At the HSE06 ΔSCF on r2SCAN+rVV10 geometries level, a C atom (bonded to 2 H, C and N; one of 3 alike) of intact adsorbed NEt3 on dried amorphous SiO2, with strained, exposed Si and 1.4 free OH per nm² (coverage 0.69 per nm²) (remark: its lab check passed, but had no case like this; one small patch, and a learned potential made the glass; the surface is metastable, as it has a lower form) shows a core-level C 1s binding energy (from the vacuum level of the adsorbate-free surface, calibrated to one measured line) of 292.15 eV.

According to harmonic transition-state theory on optB88-vdW//rev-vdW-DF2, SiI* → I* + Si* on Si-terminated tetragonal MoSi2(112) (remark: the same calculation in rev-vdW-DF2 missed its lab check on barriers; the surface itself rearranges) has a log10 of the forward rate constant in s⁻¹ (200 °C) of 12.0, a log10 of the forward rate constant in s⁻¹ (300 °C) of 12.0 and a log10 of the forward rate constant in s⁻¹ (400 °C) of 12.0.

According to transition-state theory on r2SCAN+rVV10, the etch step *TiF2 + *O + HF(g) + HF(g) → *TiF2-F + *O-H + HF(g) (HF splitting its H-F bond over TiF2 and O, with a second HF as the proton's relay) on fluorinated anatase TiO2(101), with 5.2 terminal F and 5.2 bridging F per nm² (periodic slab with a lateral area of 1.16 nm²) (remark: not checked against measurements) has a log10 of the rate constant of crossing the barrier in s⁻¹ (from the adsorbed state, 25 °C) of -7.0, a log10 of the rate constant of crossing the barrier in s⁻¹ (from the adsorbed state, 250 °C) of 0.7 and a log10 of the rate constant of crossing the barrier in s⁻¹ (from the adsorbed state, 600 °C) of 4.6.

At the r2SCAN+rVV10 level, AlMe2(OiPr) adsorbed on Si(100)-(2×1), with one H on each dimer atom (molecular adsorption, coverage 0.85 nm⁻²) (remark: at best metastable, as a reacted form is lower in r2SCAN+rVV10) shows a net Bader charge on the adsorbate of 0.00 e and a vacuum level shift on adsorption of 0.25 eV.